DFT results

## LiZr4In (Cmmm)
r²SCAN results
density: 6.116 g/cm^3
average distance from each atom to its closest neighbor: 3.054 Å
lattice parameter a: 4.301 Å
b-axis lattice constant: 14.17 Å
c: 4.336 Å
average of the 12 shortest interatomic distances from the Li site: 3.171 Å